Calculated properties

excess Mn atom in non-crystalline Si2N2O, total cell charge 0, mean over cells of the lowest-energy site; DD-PBE0 on r2SCAN geometries (remark: not checked against measurements; a learned potential made the glass; the guest binds to a flaw of the glass in some cells; the glass settled further in some cells; this method may prefer other sites); solution energy referenced to the isolated Mn atom: -1.99 eV
a-In–Ga–Zn–O with cation ratio In:Ga:Zn = 3:2:1, In atom (bonded to 6 O; 2.77 Å from the defect) at an O vacancy with one H 2.0 Å away (charge -1; as H on metal; the missing O was bonded to 3 In and 1 Ga; the metals nearest to the vacant site are Ga at 1.8 Å, In at 1.8 Å, In at 2.2 Å, In at 2.4 Å and Ga at 3.8 Å); r2SCAN (remark: such values missed their lab check, which had only other elements; a learned potential made the glass; it may ionize in a larger cell; metals trap two of the electrons, and in HSE06 such forms are almost never as stable as charge +1); C_Q (e²qQ/h) of ¹¹⁵In: 154 MHz; asymmetry ηQ of the quadrupole coupling tensor: 0.75
indium gallium oxide (amorphous, 2 In per 1 Ga), O atom (bonded to 2 In and 1 Ga; 3.46 Å from the defect) at an O vacancy holding one H (charge -1; as H on metal; the missing O was bonded to 1 In and 2 Ga; nearest metals In at 1.5 Å, Ga at 2.1 Å, Ga at 2.1 Å, In at 3.2 Å and Ga at 3.4 Å); HSE06 on r2SCAN geometries (remark: such values missed their lab check; a learned potential made the glass; the structure isn't a minimum in HSE06; it may ionize in a larger cell; metals trap two of the electrons, and in HSE06 such forms are almost never as stable as charge +1); ¹⁷O QCC (C_Q): 4.79 MHz
gaseous ZrOCl2, name: dichlorooxozirconium; binary-encounter-Bethe (BEB) theory on G0W0 levels//ωB97X-D3(BJ) (remark: not checked against measurements); total electron ionization (EI) cross-section maximum: 12.6 Å²; peak position of the electron-impact ionization cross section: 74 eV
Nb(CH3)3Cl2 adsorbed on Si-terminated NbSi2(10-12) precovered with 6.5 CH3 per nm², 1.53 nm² cell; rev-vdW-DF2 (remark: the surface itself rearranges; may include a further rebuilding of the surface); max. Nb-C bond length (adsorbate): 2.16 Å; max. Nb-Cl bond length (adsorbate): 2.36 Å
Si, defect pair of a substitutional Al dopant and a substitutional Pt dopant (Al_Si–Pt_Si), lowest-energy configuration for each charge state; DD-r2SCAN; Ω_rel at q = 0: 3.2 Å³; lower bound over defect orientations of the formation energy change per unit tensile biaxial strain in the (001) plane, defect charge 0: -65 meV/%; largest (most positive or least negative) strain derivative of the formation energy among defect orientations, (001) biaxial tension, q = 0: -6 meV/%; minimum ∂E_form/∂ε over orientations, uniaxial tension along [110] with lateral relaxation, charge state 0: -84 meV/%; maximum ∂E_form/∂ε over orientations, uniaxial tension along [110] with lateral relaxation, charge state 0: 23 meV/%
zincblende SiGe [#216], Re-for-Si substitution (Re_Si), an ordered alloy, charge +1, spin 1, about Td symmetry, nucleus: Si with 4 Ge at 2.40 Å, 7.85 Å from the atom with the most spin, mean of 12 alike; r2SCAN on HSE06 geometries (remark: the isotropic part lacks core polarization); ²⁹Si isotropic hyperfine coupling constant: -0.73 MHz; anisotropic HF interaction constant b for ²⁹Si (defined by A∥ = a + 2b): 0.10 MHz
[WOCl2(OH)3]²⁻(aq), octahedrally coordinated, doublet spin state; ωB97M-V/SMD//B3LYP-D4 with no outer waters; WBI of the W-Cl bond: 0.44; W–oxo bond order (Wiberg): 1.64; smallest W–O(hydroxide) Wiberg bond index (WBI): 0.59; WBI_max(W–OH): 0.69